Computed values

compound	space group	case	functional	remark	result
MnTiF6	P-1	-3% biaxial strain in the (010) plane, other dimensions held	r2SCAN	doubtful	direction-averaged hole mass mh (harmonic mean) 2.088 m₀
Sc3Ga2Al3P8	Cmm2	-1.6% biaxial strain in the (001) plane	PBEsol	doubtful	direction-averaged hole mass mh (harmonic mean) 1.103 m₀
C8H6N2O2Se4	P-1	under biaxial strain of +0.8% in the (100) plane	rev-vdW-DF2	-	direction-averaged hole mass mh (harmonic mean) 0.491 m₀
Mg5ZnSe3Te3	P3m1	+1.5% biaxial strain in the (11-20) plane, other dimensions held	r2SCAN	-	direction-averaged hole mass mh (harmonic mean) 0.402 m₀; strain energy Es 3.956 meV/atom; ⟨σ∥⟩ (tension positive) 1.449 GPa
Sn4Se3Te	-	sheet	PBEsol	doubtful	direction-averaged hole mass mh (harmonic mean) 0.070 m₀
C6H21GaN3P	Cc	-	rVV10	doubtful	direction-averaged hole mass mh (harmonic mean) 5.276 m₀
C14H9I	Pnma	-	vdW-DF2	-	direction-averaged hole mass mh (harmonic mean) 3.256 m₀
BiOI	-	sheet, +2.25% biaxial strain in its plane	r2SCAN	-	direction-averaged hole mass mh (harmonic mean) 0.552 m₀; strain energy Es 9.430 meV/atom; average in-plane stress (tensile positive) 2.566 N/m
TaBiSr2O6	Fm-3m	lattice fixed to that of Ba2BiTaO6	MGGAC	-	direction-averaged hole mass mh (harmonic mean) 0.363 m₀
C8H6N2O2S4	P-1	-	rVV10	-	direction-averaged hole mass mh (harmonic mean) 0.751 m₀
Cd2Mg2RbKCs2Sb4	Fmm2	-	TASK	-	direction-averaged hole mass mh (harmonic mean) 0.474 m₀
GaInSSe	Pmn21	under biaxial strain of -1% in the (001) plane	r2SCAN	-	direction-averaged hole mass mh (harmonic mean) 0.656 m₀; strain energy Es 1.113 meV/atom; ⟨σ∥⟩ (tension positive) -0.619 GPa
Ag4HF3	Pm-3m	-	PBEsol	-	direction-averaged hole mass mh (harmonic mean) 0.477 m₀; elastic constant C11 112.9 GPa; elastic constant C12 65.19 GPa; elastic constant C44 -4.67 GPa
oxammite (C2H10N2O5)	-	2 GPa	rVV10	doubtful: two programs disagree under rVV10	direction-averaged hole mass mh (harmonic mean) 4.167 m₀
In2NaBr3	C2/c	ordered C2 structure with 56% unlike-atom pairs	LDA	doubtful	direction-averaged hole mass mh (harmonic mean) 0.783 m₀
SnGeO3	P21/c	-	rev-vdW-DF2	-	direction-averaged hole mass mh (harmonic mean) 1.456 m₀